* GdY2Mg3ZnTl2 (No. 38), 155Gd Mössbauer effect: r2SCAN Gd Mössbauer isomer shift with respect to a source in SmPd3 0.44 mm/s, Gd quadrupole coupling constant 4.05 mm/s, gadolinium electric field gradient (Vzz) 9.20 ×10²¹ V/m², electric field gradient asymmetry η at the gadolinium nucleus 0.86
* Tl3GdBr6 (No. 14), 155Gd Mössbauer effect: r2SCAN+rVV10 Gd Mössbauer isomer shift with respect to a source in SmPd3 0.52 mm/s, Gd quadrupole coupling constant 0.69 mm/s, gadolinium electric field gradient (Vzz) 1.58 ×10²¹ V/m², electric field gradient asymmetry η at the gadolinium nucleus 0.74
* GdScH2Cl4 (No. 187), 155Gd Mössbauer effect: r2SCAN+rVV10 Gd Mössbauer isomer shift with respect to a source in SmPd3 0.54 mm/s, Gd quadrupole coupling constant 5.05 mm/s, gadolinium electric field gradient (Vzz) 11.5 ×10²¹ V/m², electric field gradient asymmetry η at the gadolinium nucleus 0.01
* Na5GdMo4O16 (I41/a), 155Gd Mössbauer spectrum: r2SCAN Gd Mössbauer isomer shift with respect to a source in SmPd3 0.58 mm/s, Gd quadrupole coupling constant -1.81 mm/s, gadolinium electric field gradient (Vzz) -4.10 ×10²¹ V/m², electric field gradient asymmetry η at the gadolinium nucleus 0.00
* Ba2GdO3Br (P4/nmm), 155Gd Mössbauer spectrum: r2SCAN Gd Mössbauer isomer shift with respect to a source in SmPd3 0.39 mm/s, Gd quadrupole coupling constant 10.56 mm/s, gadolinium electric field gradient (Vzz) 24.0 ×10²¹ V/m², electric field gradient asymmetry η at the gadolinium nucleus 0.00
* La2GdMg3Ir2Pd (No. 38), 155Gd Mössbauer effect: r2SCAN Gd Mössbauer isomer shift with respect to a source in SmPd3 0.18 mm/s, Gd quadrupole coupling constant 3.07 mm/s, gadolinium electric field gradient (Vzz) 6.97 ×10²¹ V/m², electric field gradient asymmetry η at the gadolinium nucleus 0.98
* GdCd2 (P6/mmm), 155Gd Mössbauer spectrum: r2SCAN Gd Mössbauer isomer shift with respect to a source in SmPd3 0.43 mm/s, Gd quadrupole coupling constant -2.75 mm/s, gadolinium electric field gradient (Vzz) -6.25 ×10²¹ V/m², electric field gradient asymmetry η at the gadolinium nucleus 0.00
* CsGd(SO4)2 (P-3), 155Gd Mössbauer spectrum: r2SCAN Gd Mössbauer isomer shift with respect to a source in SmPd3 0.57 mm/s, Gd quadrupole coupling constant -1.86 mm/s, gadolinium electric field gradient (Vzz) -4.23 ×10²¹ V/m², electric field gradient asymmetry η at the gadolinium nucleus 0.00